Computed values

At the PET-OMAD-S (machine-learned potential) level, half-Heusler TiCoSb (+2.4% (001) biaxial strain, out-of-plane dimension fixed) shows an E_strained − E_unstrained of 19.62 meV per atom and a mean biaxial stress (tension positive) of 7.383 GPa.
According to r²SCAN, antifluorite Rb2Se in Fm-3m (+0.75% biaxial strain in the (001) plane) has an E_strained − E_unstrained of 0.392 meV per atom and a mean biaxial stress (tension positive) of 0.206 GPa.
At the rigid-ion Morse (force field) level, TiSiO₄ in I4̄m2 (+1.2% [110] uniaxial strain) shows an E_strained − E_unstrained of 1.239 meV per atom and an applied uniaxial stress (σ > 0 for tension) of 3.248 GPa.
According to PET-OMAD-S (machine-learned potential), α-Sn in Fd3̄m ((001)-plane biaxial strain: +0.5%) has an E_strained − E_unstrained of 0.292 meV per atom and a mean biaxial stress (tension positive) of 0.277 GPa.
According to LDA, C in R3̄m ((0001)-plane biaxial strain: +2.4%) has an E_strained − E_unstrained of 36.74 meV per atom and a mean biaxial stress (tension positive) of 27.11 GPa.
At the non-SCC DFTB (tight binding) level, alpha-quartz SiO2 in P3121 (-1.5% biaxial strain in the (0001) plane) shows an E_strained − E_unstrained of 1.339 meV per atom and a mean biaxial stress (tension positive) of -1.210 GPa.
At the PBEsol level, rutile ZnF2 in P42/mnm (+3% biaxial strain in the (001) plane, other dimensions held) shows an E_strained − E_unstrained of 11.29 meV per atom and a mean biaxial stress (tension positive) of 5.450 GPa.
According to CHGNet 0.3.0 (machine-learned potential), GaBNP in P3m1 ((0001)-plane biaxial strain: -1.5%) has an E_strained − E_unstrained of 3.439 meV per atom and a mean biaxial stress (tension positive) of -2.363 GPa.
At the r²SCAN level, zinc blende GaSb ((001)-plane biaxial strain: +2%) shows an E_strained − E_unstrained of 6.393 meV per atom and a mean biaxial stress (tension positive) of 1.677 GPa.
At the PBE level, InBN₂ in P4̄m2 ((001)-plane biaxial strain: -1%) shows an E_strained − E_unstrained of 2.227 meV per atom and a mean biaxial stress (tension positive) of -3.536 GPa.
At the SevenNet-0 (machine-learned potential) level, CrB-type NbB (-1% [010] uniaxial strain) shows an E_strained − E_unstrained of 0.919 meV per atom and an applied uniaxial stress (σ > 0 for tension) of -2.523 GPa.
According to PBE+D3(BJ), antifluorite Li2Se in Fm-3m (+2% biaxial strain in the (111) plane) has an E_strained − E_unstrained of 3.620 meV per atom and a mean biaxial stress (tension positive) of 1.677 GPa.
According to PBE, wurtzite ZnS in P63mc (+1.6% biaxial strain in the (0001) plane) has an E_strained − E_unstrained of 4.358 meV per atom and a mean biaxial stress (tension positive) of 2.186 GPa.
According to SevenNet-0+D3(BJ) (machine-learned potential), Sr₂NH in R3̄m (+1.2% [112̄0] uniaxial strain) has an E_strained − E_unstrained of 0.585 meV per atom and an applied uniaxial stress (σ > 0 for tension) of 0.810 GPa.
At the PET-OMAD-S (machine-learned potential) level, wurtzite BP ((0001)-plane biaxial strain: +1%) shows an E_strained − E_unstrained of 3.053 meV per atom and a mean biaxial stress (tension positive) of 4.138 GPa.
According to MEAM (force field), rock salt TiN (+1% (110) biaxial strain, out-of-plane dimension fixed) has an E_strained − E_unstrained of 4.181 meV per atom and a mean biaxial stress (tension positive) of 6.805 GPa.
At the PET-OMat-S+D3(BJ) (machine-learned potential) level, Al₃P₂Sb in I4̄m2 ((001)-plane biaxial strain: -0.8%) shows an E_strained − E_unstrained of 0.887 meV per atom and a mean biaxial stress (tension positive) of -0.794 GPa.
At the EAM (force field) level, Ta in Im-3m (-0.75% biaxial strain in the (001) plane) shows an E_strained − E_unstrained of 1.425 meV per atom and a mean biaxial stress (tension positive) of -1.679 GPa.
According to PET-MAD-S 1.6 (machine-learned potential), hexagonal Na₃P ((0001)-plane biaxial strain: +2%) has an E_strained − E_unstrained of 4.052 meV per atom and a mean biaxial stress (tension positive) of 1.343 GPa.
According to rigid-ion Morse (force field), delafossite CuAlO₂ in R3̄m ((0001)-plane biaxial strain: -2%) has an E_strained − E_unstrained of 10.08 meV per atom and a mean biaxial stress (tension positive) of -8.556 GPa.
At the PBE level, rock salt PbSe in Fm3̄m (uniaxially strained by -3% along [001], zero transverse strain) shows an E_strained − E_unstrained of 11.50 meV per atom and an applied uniaxial stress (σ > 0 for tension) of -4.281 GPa.
At the PBE level, AlBP₂ in P4̄m2 ((110)-plane biaxial strain: -1.5%) shows an E_strained − E_unstrained of 4.874 meV per atom and a mean biaxial stress (tension positive) of -3.264 GPa.
According to PET-OMat-S (machine-learned potential), β-LiAl (+1.5% [111] uniaxial strain) has an E_strained − E_unstrained of 1.289 meV per atom and an applied uniaxial stress (σ > 0 for tension) of 1.667 GPa.
According to optB88-vdW, Ruddlesden-Popper Ba₂SnO₄ in I4/mmm (-0.8% [001] uniaxial strain) has an E_strained − E_unstrained of 0.536 meV per atom and an applied uniaxial stress (σ > 0 for tension) of -1.254 GPa.
According to r²SCAN, hexagonal close-packed Zn (+1.2% [112̄0] uniaxial strain) (remark: doubtful: the k-mesh, or the interpolation on it, may be too coarse) has an E_strained − E_unstrained of 1.086 meV per atom and an applied uniaxial stress (σ > 0 for tension) of 2.160 GPa.
At the MACE-MPA-0+D3(BJ) (machine-learned potential) level, antifluorite Na₂S ((001)-plane biaxial strain: -1%) shows an E_strained − E_unstrained of 0.992 meV per atom and a mean biaxial stress (tension positive) of -0.715 GPa.
At the PET-OMAD-S (machine-learned potential) level, CaCd₂P₂ in P3̄m1 ((0001)-plane biaxial strain: -1.2%) shows an E_strained − E_unstrained of 2.972 meV per atom and a mean biaxial stress (tension positive) of -1.895 GPa.
At the r²SCAN level, tetragonal rutile SnO₂ ((001)-plane biaxial strain: -2%) shows an E_strained − E_unstrained of 10.82 meV per atom and a mean biaxial stress (tension positive) of -6.982 GPa.
According to PBE+D3(BJ), ordered ZnS₀.₅Se₀.₅ in P3m1 (-1.5% (0001) biaxial strain, out-of-plane dimension fixed) has an E_strained − E_unstrained of 5.731 meV per atom and a mean biaxial stress (tension positive) of -2.638 GPa.
At the PET-MAD-S 1.6 (machine-learned potential) level, Al in Fm-3m (-0.75% biaxial strain in the (001) plane) shows an E_strained − E_unstrained of 0.595 meV per atom and a mean biaxial stress (tension positive) of -0.814 GPa.
According to PET-OMat-S (machine-learned potential), O3-NaScO2 in R-3m (-1% biaxial strain in the (0001) plane) has an E_strained − E_unstrained of 2.377 meV per atom and a mean biaxial stress (tension positive) of -3.229 GPa.
At the SevenNet-0 (machine-learned potential) level, rutile-type IrO₂ ((001)-plane biaxial strain: +1.2%) shows an E_strained − E_unstrained of 2.286 meV per atom and a mean biaxial stress (tension positive) of 2.823 GPa.